Computed values

Formula; Space group; System; Method; Remark; Result
pristine CoSi2(111) terminated by a complete Si–Co–Si triple layer; -; "surface Co atom (bonded to 7 Si, and to Si of the adsorbate; 0.4 Å below the adsorbate-free surface's top heavy atom) beside reacted SiHMe3 (split into C3H9Si (on Co) and H (on Co and Si)), 0.91 nm⁻² coverage"; r2SCAN on r2SCAN+rVV10 geometries; other products may be lower; "Bader charge of Co (ground state) -1.07 e; Bader charge of Co (with the core hole, counting its charge) -0.79 e"
iridium (Ir); Fm-3m, No. 225; cobalt on an iridium site at a coherent twin boundary (CTB) on (111); r²SCAN; -; "Bader charge of Co (on the site nearest the fault plane) 0.60 e; distance from Co to its nearest atom (on the site nearest the fault plane) 2.701 Å; Bader charge of Co (far from the fault) 0.62 e; distance from Co to its nearest atom (far from the fault) 2.7 Å; relaxation volume (far from the fault) -2.4 Å³"
hafnium(III) nitride (HfN); Fm-3m, No. 225; vacancy-mediated cobalt diffusion, Hf-site substitutional–vacancy pair, vacancy also on the Hf site; r²SCAN; -; "Bader charge of Co (in the lowest state) 0.81 e; magnetic moment of Co (in the lowest state) 1.94 μB; relaxation volume (in the lowest state) -5.5 Å³; shortest Co-N distance (in the lowest state) 2.21 Å"
Co(0001) (clean surface); -; "surface Co atom (bonded to 9 Co, and to Si of the adsorbate; level with the adsorbate-free surface's top heavy atom; one of 3 alike) beside reacted SiMe3Cl (split into C2H6Si (on Co), CH3 (on Co) and Cl (on Co)), 1.19 nm⁻² coverage"; r2SCAN on r2SCAN+rVV10 geometries; other products may be lower; "Bader charge of Co (ground state) -0.25 e; Bader charge of Co (with the core hole, counting its charge) -0.29 e; local spin moment of Co (ground state) 1.55 μB; local spin moment of Co (with the core hole) 0.34 μB; range of the initial-state Co 2p3/2 shifts over the like atoms (highest less lowest) 0.08 eV"
MoC; P-6m2; Co on C's site; r²SCAN; -; "Bader charge of Co -0.37 e; magnetic moment of Co 0.0 μB; relaxation volume 8.5 Å³; shortest Co-Mo distance 2.21 Å; shortest Co-C distance 2.40 Å"
tungsten mononitride (WN); Pm-3m, No. 221; cobalt at the nitrogen position (Co(N)); r²SCAN; -; "Bader charge of Co 0.43 e; magnetic moment of Co 1.81 μB; relaxation volume 4.1 Å³; shortest Co-N distance 2.10 Å; shortest Co-W distance 2.68 Å"
Co atom dissolved interstitially in amorphous HfSiO4; -; charge state -1, ground-state site in each structural model, averaged over models; r²SCAN; a learned potential made the glass; "Bader charge of Co 0.18 e; net spin moment 1.3 μB"
niobium(III) nitride (NbN); P-6m2, No. 187; cobalt diffusing interstitially; r²SCAN; -; "Bader charge of Co (in the lowest state) -0.28 e; magnetic moment of Co (in the lowest state) 0.0 μB; relaxation volume (in the lowest state) 13.4 Å³; shortest Co-N distance (in the lowest state) 1.86 Å; shortest Co-Nb distance (in the lowest state) 2.34 Å"
Co adatom on free-standing 1H-WS2 monolayer with a WS_6 vacancy, one W removed with all six nearest S; -; in its adsorbed configuration; r2SCAN+rVV10; -; "Bader charge of Co 0.14 e; Hirshfeld moment of Co 2.35 μB; net spin moment 3 μB; shortest Co-W distance 2.95 Å"
single Co adatom on a defect-free, free-standing h-BN monolayer; -; in its adsorbed configuration; r2SCAN+rVV10; -; "Bader charge of Co 0.12 e; Hirshfeld moment of Co 2.78 μB; net spin moment 3 μB; shortest Co-B distance 2.34 Å; shortest Co-N distance 2.35 Å"
interstitial Co in organosilicate glass (SiCOH) with a CH3/Si ratio of 2/3; -; charge state 0, ground-state site in each structural model, averaged over models; r²SCAN; the glass is a bond-switching model; "Bader charge of Co 0.94 e; net spin moment 3 μB"
titanium disilicide (TiSi2); Fddd, No. 70; cobalt diffusing interstitially, axes labelled in order of increasing length, a to c; r²SCAN; -; "Bader charge of Co (in the lowest state) -2.12 e; magnetic moment of Co (in the lowest state) 0.0 μB; relaxation volume (in the lowest state) 15.9 Å³; shortest Co-Si distance (in the lowest state) 2.05 Å; shortest Co-Ti distance (in the lowest state) 2.52 Å"
single cobalt atom on free-standing graphene with a V6 hexavacancy (one ring); -; in its adsorbed configuration; r2SCAN+rVV10; -; "Bader charge of Co 0.84 e; Hirshfeld moment of Co 1.86 μB; net spin moment 3 μB; shortest Co-C distance 1.81 Å"
Co single atom + V_Se(top) in free-standing 1T-HfSe2 monolayer; -; at its adsorption site for approach from above; r2SCAN+rVV10; -; "Bader charge of Co -0.14 e; shortest Co-Se distance 2.54 Å; shortest Co-Hf distance 2.68 Å"
ditantalum carbide (Ta2C); P-3m1, No. 164; vacancy-mediated cobalt diffusion, Ta-site substitutional–vacancy pair, vacancy also on the Ta site; r²SCAN; -; "Bader charge of Co (at the transition state) -0.01 e; magnetic moment of Co (at the transition state) 0.0 μB; relaxation volume (at the transition state) -5.7 Å³; shortest Co-C distance (at the transition state) 1.98 Å; shortest Co-Ta distance (at the transition state) 2.49 Å"
W; Pm-3n; interstitial Co; r²SCAN; -; "Bader charge of Co -0.86 e; magnetic moment of Co 0.73 μB; relaxation volume 14.8 Å³; shortest Co-W distance 2.20 Å"